First-principles data

[HSE06] 4H-silicon carbide, Mn dopant on a Si site (MnSi), charge-state-specific ground-state geometry (remark: a doubtful electronic state; it may have changed its form; not checked against measurements): change in formation energy at -1% strain under uniaxial stress along [100] (charge -1, Fermi level at the valence band top) = -54 meV
[HSE06] α-aluminum oxide, P dopant on an Al site (PAl), charge-state-specific ground-state geometry (remark: the supercell may bias an open shell's anisotropy; it may have changed its form; not checked against measurements): change in formation energy at -1% strain under uniaxial stress along [100] (charge -1, Fermi level at the valence band top) = 50 meV, change in formation energy at +1% strain under uniaxial stress along [100] (charge -1, Fermi level at the valence band top) = -215 meV